First-principles data

MgNb2Ir2 (100) surface (P4/mbm, tetragonal), film thickness 7.6 Å by HSEsol => work function 4.25 eV